With DFT (r2SCAN), we obtain for an O atom (bonded to 1 In and 2 Ga; 3.03 Å from the defect) at interstitial H (charge +1; as a hydroxyl; nearest metals Zn at 2.4 Å, Zn at 2.6 Å, In at 2.7 Å, Ga at 3.0 Å and In at 3.0 Å) in amorphous InGaZnO4 (cooled at 270 K/ps) (remark: such values missed their lab check; a learned potential made the glass; includes a lasting rearrangement of the glass) a ¹⁷O C_Q of 5.22 MHz and an EFG asymmetry parameter η of 0.59.